| crystal | space group | theory | stiffness coefficient c11 [GPa] | stiffness coefficient c12 [GPa] | stiffness coefficient c13 [GPa] | stiffness coefficient c33 [GPa] | stiffness coefficient c44 [GPa] |
|---|---|---|---|---|---|---|---|
| LaNi₃Ge₂ | P6₃/mmc | r²SCAN | 188 | 142 | 75.5 | 184 | 51.3 |